Calculated properties

According to ωB97M(2)//PBE0-D3(BJ), the gas-phase reaction SbH2(NHMe) → SbH + MeNH2 (remark: not checked against measurements; the products need a change of spin) has a one-step enthalpic barrier at 298 K of 180.8 kJ/mol.
At the r2SCAN-D4//PBE0-D3(BJ) level, the gas-phase reaction BH2(NMe2) → BH + HNMe2 (remark: not checked against measurements; the saddle lies below the separated products; the program warned about an electronic state) shows a one-step enthalpic barrier at 298 K of 432.2 kJ/mol.
According to CCSD(T)//PBE0-D3(BJ), the gas-phase reaction BH2(NiPr2) → BH2(NHiPr) + propene (remark: not checked against measurements) has a one-step enthalpic barrier at 298 K of 351.7 kJ/mol.
According to PW6B95-D3(BJ)//ωB97X-D3(BJ), the gas-phase abstraction Cu(iPr-amd) + OH → Cu(CH3CH(CH2)NC(CH3)NCH(CH3)CH3) + H2O (iPr-amd: N,N'-diisopropylacetamidinate) (remark: the same calculation in ωB97M-V missed its lab check on activation energies) has a H(TS) − H(separated reactants) at 298 K on the doublet (S = 1/2) surface of -91.2 kJ/mol.
At the PBE0-D3(BJ) level, the gas-phase reaction W(NtBu)2(NMe2)2 → W(NtBu)2H(NMe2) + MeN=CH2 (remark: not checked against measurements) shows a one-step enthalpic barrier at 298 K of 213.2 kJ/mol and an entropy change from reactants to transition state at 298 K and 1 bar, one step of -23 J/(mol K).
At the r2SCAN-D4//PBE0-D3(BJ) level, the gas-phase reaction AlH3 + H2S → AlH2(SH) + H2 (remark: not checked against measurements; the barrier from the reactants' complex may be much higher) shows an enthalpy of activation at 298 K (one step, relative to separated reactants) of -28.1 kJ/mol.
At the ωB97M(2)//PBE0-D3(BJ) level, the gas-phase reaction Hf(N(CH3)2)3Cp → Hf(CH3NCH2)(N(CH3)2)Cp + HN(CH3)2 (remark: the same calculation in ωB97M-V missed its lab check on main-group barriers; the saddle lies below the separated products) shows an enthalpy barrier at 298 K for one step of 136.6 kJ/mol.
At the PW6B95-D3(BJ)//ωB97X-D3(BJ) level, the gas-phase reaction Hf(N(CH3)2)3Cp + cyclo[NHSiH2NHSiH2] → Hf(cyclo[NSiH2NHSiH2])(N(CH3)2)2Cp + HN(CH3)2 (second reactant: a molecular model of a silazane ring of two Si; surface modeled: silicon nitride) (remark: not checked against measurements; a structure keeps a stray imaginary mode) shows an enthalpic barrier at 298 K from infinitely separated reactants along the singlet reaction path of 6.0 kJ/mol.
According to ωB97M(2)//PBE0-D3(BJ), the gas-phase reaction Ir(iPr-amd)(CO)2 + NH3 → Ir(NH2)(CO)2 + HiPr-amd (iPr-amd: N,N'-diisopropylacetamidinato) (remark: not checked against measurements; the saddle lies below the separated products; the barrier from the reactants' complex may be much higher) has an enthalpy of activation at 298 K (one step, relative to separated reactants) of 10.6 kJ/mol.
According to CCSD(T)//ωB97X-D3(BJ), the abstraction reaction HfF₄ + SiH₃ → HfF₃ + SiH₃F in the gas phase (remark: the same calculation in ωB97M-V missed its lab check on activation energies; strong spin-orbit coupling is left out; its basis overbinds saddles with such heavy atoms, so the barrier is probably too low) has a H(TS) − H(separated reactants) at 298 K on the doublet (S = 1/2) surface of 46.1 kJ/mol.
At the RPBE//PBE0-D3(BJ) level, the gas-phase reaction Ti(CH3CH(CH3)O)4 → Ti(CH3CH(CH3)O)3(CH3) + CH3CHO (remark: the same calculation in ωB97M-V missed its lab check on main-group barriers) shows an enthalpy barrier at 298 K for one step of 221.9 kJ/mol.
At the PBE0-D3(BJ)//ωB97M-V level, the gas-phase reaction W(OtBu)5 → W(OH)(OtBu)4 + Me2C=CH2 (remark: not checked against measurements; the functionals disagree widely) shows a one-step enthalpic barrier at 298 K of 151.6 kJ/mol.
At the CCSD(T)//PBE0-D3(BJ) level, the gas-phase reaction B(NEtMe)3 → B(NHMe)(NEtMe)2 + C2H4 (remark: not checked against measurements) shows a one-step enthalpic barrier at 298 K of 289.2 kJ/mol.
At the ωB97M-V level, the gas-phase reaction ZnCl2 + H2O → ZnCl(OH) + HCl (remark: not checked against measurements; the saddle lies below the separated products; the barrier from the reactants' complex may be much higher) shows an enthalpy of activation at 298 K (one step, relative to separated reactants) of 56.0 kJ/mol, a ΔG‡ (298 K, 1 bar), one step, relative to separated reactants of 90 kJ/mol, a ΔG‡ (500 K, 1 bar), one step, relative to separated reactants of 114 kJ/mol, a ΔG‡ (700 K, 1 bar), one step, relative to separated reactants of 138 kJ/mol and an entropy of the transition state relative to the separated reactants at 298 K and 1 bar, single step of -115 J/(mol K).
According to ωB97M-V//PBE0-D3(BJ), the gas-phase reaction SnH3(iBu) → SnH2 + isobutane (remark: not checked against measurements) has a one-step enthalpic barrier at 298 K of 234.2 kJ/mol, a one-step activation free energy at 298 K and 1 bar of 233 kJ/mol, a one-step activation free energy at 500 K and 1 bar of 233 kJ/mol and a one-step activation free energy at 700 K and 1 bar of 233 kJ/mol.
According to ωB97M-V//PBE0-D3(BJ), the gas-phase reaction Al(iPr)3 + NH3 → Al(iPr)2(NH2) + C3H8 (remark: not checked against measurements; the barrier from the reactants' complex may be much higher) has an enthalpy of activation at 298 K (one step, relative to separated reactants) of 1.4 kJ/mol, a ΔG‡ (298 K, 1 bar), one step, relative to separated reactants of 52 kJ/mol, a ΔG‡ (500 K, 1 bar), one step, relative to separated reactants of 86 kJ/mol and a ΔG‡ (700 K, 1 bar), one step, relative to separated reactants of 118 kJ/mol.
At the r2SCAN-D4//ωB97X-D3(BJ) level, the gas-phase addition pathway from MoOF₄ + SiH₄ to MoH(SiH₃O)F₄ (remark: not checked against measurements) shows an enthalpic barrier at 298 K from infinitely separated reactants along the singlet reaction path of 121.8 kJ/mol.
At the ωB97M(2)//ωB97M-V level, the gas-phase reaction Ga(OtBu)3 + HF → GaF(OtBu)2 + tBuOH (remark: not checked against measurements; the saddle lies below the separated products; the reactants first form a complex; the barrier from the reactants' complex may be much higher) shows an enthalpy of activation at 298 K (one step, relative to separated reactants) of -44.9 kJ/mol.
At the PBE0-D3(BJ) level, the gas-phase reaction PtO2 → Pt + O2 (remark: the same calculation in ωB97M-V missed its lab check on main-group barriers) shows an enthalpy barrier at 298 K for one step of 357.9 kJ/mol and an Eyring activation entropy at 298 K and 1 bar (single step) of 12 J/(mol K).
At the ωB97M-V//PBE0-D3(BJ) level, the gas-phase reaction BMe2(NiPr2) → BHMe2 + iPrN=CMe2 (remark: not checked against measurements) shows a one-step enthalpic barrier at 298 K of 203.6 kJ/mol, a one-step activation free energy at 298 K and 1 bar of 204 kJ/mol, a one-step activation free energy at 500 K and 1 bar of 202 kJ/mol and a one-step activation free energy at 700 K and 1 bar of 201 kJ/mol.
At the PW6B95-D3(BJ)//ωB97X-D3(BJ) level, the gas-phase ligand exchange InCp + Al(CH3)3 → In(CH3) + Al(CH3)2Cp (remark: not checked against measurements; the saddle lies below the separated products; a lower saddle may exist) shows an enthalpic barrier at 298 K from infinitely separated reactants along the singlet reaction path of 82.9 kJ/mol.
At the PBE0-D3(BJ) level, the gas-phase reaction Pt(dmap)2 + H2O → Pt(OH)(dmap) + Hdmap (dmap: 1-dimethylamino-2-propoxo) (remark: not checked against measurements; the saddle lies below the separated products; the barrier from the reactants' complex may be much higher) shows an enthalpy of activation at 298 K (one step, relative to separated reactants) of 90.2 kJ/mol and an entropy of the transition state relative to the separated reactants at 298 K and 1 bar, single step of -151 J/(mol K).
At the r2SCAN-D4//PBE0-D3(BJ) level, the gas-phase reaction ZrCl4 + HF → ZrFCl3 + HCl (remark: not checked against measurements; the reactants first form a complex; the barrier from the reactants' complex may be much higher) shows an enthalpy of activation at 298 K (one step, relative to separated reactants) of -14.2 kJ/mol.
At the ωB97M-V//PBE0-D3(BJ) level, the gas-phase reaction Al(N(CH3)2)2(hfac) → Al(CH3NCH2)(hfac) + HN(CH3)2 (hfac: hexafluoroacetylacetonate) (remark: this method missed its lab check on main-group barriers; the saddle lies below the separated products) shows an enthalpy barrier at 298 K for one step of 231.6 kJ/mol.
According to PBE0-D3(BJ), the gas-phase reaction ZnBr2 + H2S → ZnBr(SH) + HBr (remark: not checked against measurements; the saddle lies below the separated products; the barrier from the reactants' complex may be much higher) has an enthalpy of activation at 298 K (one step, relative to separated reactants) of 26.2 kJ/mol and an entropy of the transition state relative to the separated reactants at 298 K and 1 bar, single step of -125 J/(mol K).
At the ωB97M(2)//PBE0-D3(BJ) level, the gas-phase reaction MoH6 + NH3 → MoH5(NH2) + H2 (remark: not checked against measurements; the reactants first form a complex; the barrier from the reactants' complex may be much higher) shows an enthalpy of activation at 298 K (one step, relative to separated reactants) of -29.8 kJ/mol.
At the r2SCAN-D4//PBE0-D3(BJ) level, the gas-phase reaction SnH3(iBu) → SnH4 + Me2C=CH2 (remark: not checked against measurements) shows a one-step enthalpic barrier at 298 K of 287.6 kJ/mol.
According to ωB97M-V//ωB97X-D3(BJ), the gas-phase reaction CoCp(CO) + SiF(OH)(OSiH3)2 → CoH(OSiF(OSiH3)2)Cp(CO) (second reactant: a molecular model of a silanol beside a fluoride; surface modeled: silica) (remark: not checked against measurements) has an enthalpic barrier at 298 K from infinitely separated reactants along the singlet reaction path of 82.9 kJ/mol.
At the CCSD(T)//PBE0-D3(BJ) level, the gas-phase reaction S(NEt2)2 → SH(NEt2) + EtN=CHMe (remark: not checked against measurements) shows a one-step enthalpic barrier at 298 K of 204.3 kJ/mol.
At the ωB97M(2)//PBE0-D3(BJ) level, the gas-phase reaction SnH3(NEt2) → SnH4 + EtN=CHMe (remark: not checked against measurements) shows a one-step enthalpic barrier at 298 K of 251.8 kJ/mol.
According to ωB97M-V//PBE0-D3(BJ), the gas-phase reaction Hf(CH3O)(MeCp)2(CH3) → Hf(cyclo[C(CH2)CHCHCHCH])(MeCp)(CH3) + CH3OH (remark: this method missed its lab check on main-group barriers; the saddle lies below the separated products) has an enthalpy barrier at 298 K for one step of 200.1 kJ/mol.
According to PW6B95-D3(BJ)//ωB97X-D3(BJ), the abstraction reaction Ga(C₂H₅)₃ + OH → Ga(C₂H₄)(C₂H₅)₂ + H₂O in the gas phase (remark: the same calculation in ωB97M-V missed its lab check on activation energies; the saddle lies below the separated products) has a H(TS) − H(separated reactants) at 298 K on the doublet (S = 1/2) surface of -125.3 kJ/mol.